rhombohedral RbCd₄P₂Sb (R3̄m)
functional: r²SCAN+rVV10
theoretical min. direct gap: 0.150 eV

monoclinic Ag₅Sn (C2)
functional: AM05
remark: doubtful: it includes the strain energy of another functional's geometry
E_form: -0.04 eV atom⁻¹

orthorhombic Hf₂ZrTiO₈ (Cmm2), -2.4% equibiaxial strain in (001)
functional: HSE06 hybrid DFT
theoretical E_gap: 4.42 eV

BaSr2As2 (P-3m1)
functional: r2SCAN meta-GGA
atomic volume: 36.5 Å3/atom

VNiGa (I4mm)
functional: r2SCAN meta-GGA
atomic volume: 12.4 Å3/atom

BeCuP (P63mc)
functional: r2SCAN meta-GGA
E_form: -0.18 eV atom⁻¹

orthorhombic MgTi₂Pt₂ (Immm)
functional: PBEsol+SOC
N(E) within ~0.2 eV of E_F: 0.917 states/eV per atom
largest atomic spin magnetic moment: 0.333 μ_B
highest atom-resolved orbital moment m_L in absolute value: 0.005 μ_B

rhombohedral Ag₆N₂O₆SeS (R3)
functional: MACE-MPA-0 (machine-learned potential)
K_0: 34 GPa